Computed values

Task: estimate the ωB97M-V//ωB97X-D3(BJ) result for gaseous LuF2 (name: lutetium difluoride).
Answer: Lu 6s share of the orbital emptied by vertical ionization 74 %, Lu 5d share of the orbital emptied by vertical ionization 8 %, share of the orbital emptied by vertical ionization that lies outside the free atoms' occupied shells 15 % and root-mean-square radius of the orbital emptied by vertical ionization 1.9 Å

Task: estimate the ωB97M-V//ωB97X-D3(BJ) result for gaseous LuI2 (name: lutetium diiodide).
Answer: Lu 6s share of the orbital emptied by vertical ionization 60 %, Lu 5d share of the orbital emptied by vertical ionization 17 %, I 5p share of the orbital emptied by vertical ionization 7 %, share of the orbital emptied by vertical ionization that lies outside the free atoms' occupied shells 15 % and root-mean-square radius of the orbital emptied by vertical ionization 1.9 Å